According to r²SCAN, CoTi2Zr (No. 62) has a shear modulus μ of 34 GPa and a Young's modulus of 92 GPa.
At the r2SCAN+rVV10 level, Bi2AlIn (No. 115) shows a ΔE_f of 0.00 eV atom⁻¹.